DFT results

crystal & method & remark & n-SBH [eV] & p-SBH [eV] \\
\hline
Ge(111) covered by Sc3CoC4 & r2SCAN with HSE06 band edges & this method failed its lab check & 0.47 & 0.18 \\